When the BH₃* → BH₂* + H* step on an Ru(0001) slab with 3.1 Me-amd per nm² already adsorbed (1.59 nm² cell, Me-amd: N,N'-dimethylacetamidinate) is calculated with harmonic transition-state theory on r²SCAN+rVV10//rev-vdW-DF2 (remark: the same calculation in rev-vdW-DF2 missed its lab check on clean surfaces' barriers; any barrier to entering the layer is left out), the log10 of the probability of reaction per impinging gas molecule at 300 °C, provided the layer does not block it is 0.0.
When the bond-breaking step Rh(CH₂CHCH₂)₃* → Rh(CH₂CHCH₂)₂(CH₂CHCH)* + H* on hydrogen-precovered rhodium (211), 11.2 H nm⁻² (surface cell area 1.78 nm²) is calculated with harmonic transition-state theory on r²SCAN+rVV10//rev-vdW-DF2 (remark: the same calculation in rev-vdW-DF2 missed its lab check on clean surfaces' barriers; any barrier to entering the layer is left out; only an estimate, as no saddle converged; the slab's lower magnetic state isn't used; may be too fast, as any rise to the separated fragments isn't counted), the log10 of the probability of reaction per impinging gas molecule at 300 °C, provided the layer does not block it is 0.0.
When the bond-breaking step MoF₆* → MoF₅* + F* on aluminum-precovered molybdenum (110), 14.3 Al nm⁻² (surface cell area 1.12 nm²) is calculated with harmonic transition-state theory on r²SCAN+rVV10//rev-vdW-DF2 (remark: the same calculation in rev-vdW-DF2 missed its lab check on clean surfaces' barriers; the saddle is mainly another motion than the bond's breaking; may be too fast, as any rise to the separated fragments isn't counted), the log10 of the reactive sticking coefficient at 300 °C is 0.0.